Compound & Case & Method & Remark & Energy relative to the polar o-phase (Pca2_1) [meV per formula unit] \\
\hline
non-polar orthorhombic (Pbcn) Hf0.5Zr0.5O2 with Se on 6.25% of the anion sites & fully relaxed Hf16Zr16O60Se4 supercell, one special quasi-random structure & PBEsol & not checked against measurements & 11.4 \\
antipolar ZrO2 (orthorhombic, Pbca, No. 61) with site occupancies of 3.12% V (cation) and 1.56% N (anion) & fully relaxed Zr31VO63N supercell, one special quasi-random structure & PBEsol & not checked against measurements & -6.8 \\
antipolar orthorhombic (Pbca) HfO2 with Y on 12.5% of the cation sites and compensating vacancies on 3.12% of the O sites, the dopants filling adjacent cation planes in turn normal to the polar phase's b axis & relaxed lattice, Hf28Y4O62 simulation cell & HSE06 on r²SCAN+rVV10 geometries & not checked against measurements & 1.3 \\
tetragonal P42/nmc Hf0.5Zr0.5O2 with Mg and Ta substituting 3.12% and 6.25% of the cations, respectively & fully relaxed Zr15Hf14Ta2MgO64 supercell, one special quasi-random structure & r²SCAN+rVV10 & this method missed its lab check; the tetragonal cell is distorted, and is tetragonal only on average & 47.6 \\
Ti-doped monoclinic Hf0.75Zr0.25O2 (P21/c) with 3.12% of cation sites substituted & fully relaxed Hf23Zr8TiO64 supercell, one special quasi-random structure & r²SCAN+rVV10 & not checked against measurements & -43.4 \\
P21/c ZrO2 with 12.5% of the cations replaced by Sc and 6.25% by Mo & fully relaxed Zr26Sc4Mo2O64 supercell, one special quasi-random structure & PBEsol & not checked against measurements & -55.1 \\
(Ca,W)-codoped HfO2 in the non-polar Pbcn phase, with Ca on 3.12% and W on 3.12% of cation sites & fully relaxed Hf30CaWO64 supercell, one special quasi-random structure & r2SCAN & not checked against measurements & 10.0 \\
tetragonal P42/nmc ZrO2 with Mg and Nb substituting 3.12% and 6.25% of the cations, respectively & fully relaxed Zr29Nb2MgO64 supercell, one special quasi-random structure & HSE06 on r²SCAN+rVV10 geometries & the same calculation in r2SCAN+rVV10 missed its lab check & 21.9 \\
tetragonal (P42/nmc) HfO2 with Si on 6.25% of the cation sites and Ti on 6.25% of the cation sites & stress-free, one quasi-random Hf28Si2Ti2O64 cell & r²SCAN+rVV10 & this method missed its lab check; the polar phase is strongly distorted; the tetragonal cell is distorted, and is tetragonal only on average & -24.8 \\
tetragonal (P42/nmc) Hf0.5Zr0.5O2 with Sc on 3.12% of the cation sites and F on 1.56% of the anion sites & stress-free, one quasi-random Zr16Hf15ScO63F cell & LDA & the same calculation in r2SCAN+rVV10 missed its lab check & 42.1 \\
monoclinic (P21/c) HfO2 with Mg on 3.12% of the cation sites and Ta on 6.25% of the cation sites & stress-free, one quasi-random Hf29Ta2MgO64 cell & HSE06 on r²SCAN+rVV10 geometries & not checked against measurements & -68.1 \\
tetragonal P42/nmc HfO2 with Sc and W substituting 12.5% and 6.25% of the cations, respectively & fully relaxed Hf26Sc4W2O64 supercell, one special quasi-random structure & r2SCAN & the same calculation in r2SCAN+rVV10 missed its lab check; the tetragonal cell is distorted, and is tetragonal only on average & 28.9 \\
cation-anion co-doped m-ZrO2 (P21/c), Y on 6.25% of cation sites, Cl on 3.12% of anion sites & fully relaxed Zr30Y2O62Cl2 supercell, one special quasi-random structure & HSE06 on r²SCAN+rVV10 geometries & not checked against measurements & -62.4 \\
tetragonal P42/nmc HfO2 with Ca and Nb substituting 3.12% and 6.25% of the cations, respectively & fully relaxed Hf29Nb2CaO64 supercell, one special quasi-random structure & LDA & the same calculation in r2SCAN+rVV10 missed its lab check; the tetragonal cell is distorted, and is tetragonal only on average & 45.1 \\
Gd-doped monoclinic Hf0.75Zr0.25O2 (P21/c) with Gd on 12.5% of cation sites and charge-compensating vacancies on 3.12% of O sites & fully relaxed Hf21Zr7Gd4O62 supercell, one special quasi-random structure & r²SCAN+rVV10 & not checked against measurements & -13.3 \\
antipolar orthorhombic (Pbca) ZrO2 with Tb on 18.8% of the cation sites and compensating vacancies on 4.69% of the O sites & stress-free, one quasi-random Zr26Tb6O61 cell & PBEsol & not checked against measurements; the polar phase is strongly distorted; a more distorted form of the stress-free polar phase is lower; the antipolar phase is strongly distorted; a more distorted form of the stress-free antipolar phase is lower & -10.5 \\
antipolar Pbca-HfO2 with 6.25% of the host cations replaced by scandium and 6.25% by phosphorus & fully relaxed Hf28Sc2P2O64 supercell, one special quasi-random structure & r²SCAN+rVV10 & not checked against measurements & 6.1 \\
monoclinic (P21/c) Hf0.5Zr0.5O2 with Ca on 6.25% of the cation sites and Ta on 12.5% of the cation sites & stress-free, one quasi-random Hf13Zr13Ta4Ca2O64 cell & LDA & not checked against measurements & -57.5 \\
antipolar Pbca-HfO2 with 9.38% of the host cations replaced by aluminum and 9.38% by vanadium & fully relaxed Hf26Al3V3O64 supercell, one special quasi-random structure & HSE06 on r²SCAN+rVV10 geometries & not checked against measurements & 48.8 \\
Hf0.25Zr0.75O2 + 6.25 at.% Mg (cation basis), orthorhombic Pbca, antipolar, with 3.12% of O sites empty to balance the dopant charge & fully relaxed Zr23Hf7Mg2O62 supercell, one special quasi-random structure & PBEsol & not checked against measurements & -9.3 \\
tetragonal (P42/nmc) phase of HfO2 with cation-site Sc on 3.12% of cation sites and anion-site H on 1.56% of anion sites & fully relaxed Hf31ScO63H supercell, one special quasi-random structure & PBEsol & the same calculation in r2SCAN+rVV10 missed its lab check & 72.3 \\
antipolar orthorhombic (Pbca) Hf0.5Zr0.5O2 with S on 6.25% of the anion sites & fully relaxed Hf16Zr16O60S4 supercell, one special quasi-random structure & r²SCAN+rVV10 & not checked against measurements & -15.5 \\
non-polar orthorhombic Hf0.75Zr0.25O2 (space group Pbcn) doped with 12.5 cat.% Sc and charge-balanced by oxygen vacancies on 3.12% of oxygen sites & fully relaxed Hf21Zr7Sc4O62 supercell, one special quasi-random structure & r²SCAN+rVV10 & not checked against measurements & 98.1 \\
tetragonal (P42/nmc) phase of HfO2 with cation-site La on 3.12% of cation sites and anion-site H on 1.56% of anion sites & fully relaxed Hf31LaO63H supercell, one special quasi-random structure & r2SCAN & the same calculation in r2SCAN+rVV10 missed its lab check & 82.0 \\